TaY4N5 (I4) by r2SCAN+D3(BJ) (remark: doubtful: it includes the strain energy of another functional's geometry) → formation energy -1.9 eV per atom
Co2CuSrF8 (Cmmm) by r2SCAN+rVV10 → formation energy -2.6 eV per atom
ordered W0.6Mo0.4SSe (Cm) by r2SCAN+D3(BJ)-ATM → formation energy -0.8 eV per atom
CuRh4Zr5 (P4/mmm) by hybrid DFT (HSE06) (remark: doubtful: it includes the strain energy of another functional's geometry) → formation energy -0.8 eV per atom
Ag2La4As4SO (Cm) by SevenNet-0 (machine-learned potential) → formation energy -1.4 eV per atom
NiPt7Sn8 (P-3m1) by DFT (r2SCAN) → formation energy -0.6 eV per atom
LuScV2O8 (I-4) by hybrid DFT (HSE06) → formation energy -3.0 eV per atom
PtHf3S4Te4 (P2/m), isolated sheet, number of layers: 1 by HSE06+D3(BJ) (remark: doubtful: it includes the strain energy of another functional's geometry) → formation energy -0.9 eV per atom
LaIrRhAs2 (P4/nmm) by r2SCAN+D3(BJ)-ATM+SOC (remark: doubtful: it includes the strain energy of another functional's geometry) → formation energy -1.0 eV per atom
tetragonal InTe by PET-MAD-S 1.6 (machine-learned potential) → formation energy -0.4 eV per atom; vs experiment: formation enthalpy = -17.2 kcal/mol, or -0.373 eV/atom (298 K)
CuIr2Nb (I4/mmm) by DFT-PBEsol → formation energy -0.4 eV per atom
SnZrMg (P4/nmm) by DFT (LDA) (remark: doubtful: it includes the strain energy of another functional's geometry) → formation energy -0.3 eV per atom